Simulation summary

MACE-MPA-0 (machine-learned potential) run on CsYIn2I6 (space group R3) finished: arithmetic mean of the Voigt and Reuss shear moduli = 2.25 GPa, Hill Young's modulus E_H = 6.13 GPa, elastic stiffness constant C11 = 11.06 GPa, elastic stiffness constant C12 = 8.42 GPa, elastic stiffness constant C13 = 4.72 GPa, elastic stiffness constant C33 = 9.89 GPa
rVV10 run on Sr2SI2 (space group R-3m) (remark: without LO-TO splitting) finished: maximum zone-center phonon frequency (no LO-TO splitting) = 214 cm⁻¹
HISS run on Ba2Se3S (space group P1) finished: calculated band-gap energy = 2.0 eV
rev-vdW-DF2 run on NaTl4Br3I2 (space group C2/m) finished: formation energy per atom = -1.1 eV atom⁻¹
PET-OMAD-S+D3(BJ) (machine-learned potential) run on NaAuSe (space group F-43m) finished: arithmetic mean of the Voigt and Reuss shear moduli = 20.49 GPa, Hill Young's modulus E_H = 55.00 GPa, elastic stiffness constant C11 = 79.12 GPa, elastic stiffness constant C12 = 47.34 GPa, elastic stiffness constant C44 = 24.30 GPa, polycrystalline Poisson's ratio ν (Hill average) = 0.342
r2SCAN meta-GGA run on Mo2RhPt (space group Pmmm) finished: electronic DOS in a window of about ±0.2 eV centered on the Fermi energy = 0.685 states/eV per atom, mean Fermi speed = 4.524 10⁵ m/s, ħω_p (directional average) = 6.163 eV, directionally averaged resistivity–mean free path product = 8.332 10⁻¹⁶ Ω m²
r2SCAN meta-GGA run on Cr5S4 (space group I4/m), on the lattice of V5S4 (remark: doubtful) finished: electronic DOS in a window of about ±0.2 eV centered on the Fermi energy = 0.648 states/eV per atom, spin polarization near E_F = -5.78 %, largest atomic spin magnetic moment = 2.772 μ_B
rVV10 run on Mg2CdZnO4 (space group Pmmm) finished: average electron effective mass = 0.20 m0
DFT (PBEsol) run on NiAl3 (space group P-1) finished: electronic DOS in a window of about ±0.4 eV centered on the Fermi energy = 0.460 states/eV per atom
sX-LDA run on inverse spinel Mg2SnO4 (space group Imma) finished: calculated band-gap energy = 4.1 eV
DFT (PBEsol) run on HfZn5 (space group Cmmm) finished: elastic-constant Debye temperature T_D = 327.0 K
r2SCAN meta-GGA run on SiGeSe4O12 (space group P-1) finished: density = 4.113 g/cc, mean distance to the closest neighbouring atom = 1.727 Å, lattice parameter a = 4.993 Å, length of lattice vector b = 6.838 Å, c lattice constant = 7.198 Å, mean separation ⟨d⟩ between germanium and its 6 closest neighbors = 1.887 Å
PET-OMat-S (machine-learned potential) run on CaPt2Sn (space group P4/mmm) finished: arithmetic mean of the Voigt and Reuss shear moduli = 25.26 GPa, Hill Young's modulus E_H = 70.11 GPa, elastic stiffness constant C11 = 146.5 GPa, elastic stiffness constant C12 = 71.81 GPa, elastic stiffness constant C13 = 92.61 GPa, elastic stiffness constant C33 = 131.7 GPa
rev-vdW-DF2 run on Pt2PdB (space group Imma) finished: calculated band-gap energy = 0.0 eV
r2SCAN meta-GGA run on Tl3TeBr (space group C2/m), (100) biaxial strain, ε = -3% finished: volume = 36 A^3/atom
r2SCAN meta-GGA run on MgTiGa2 (space group P4/mmm), +0.8% uniaxial strain along [001] (remark: without LO-TO splitting) finished: maximum zone-center phonon frequency (no LO-TO splitting) = 328 cm⁻¹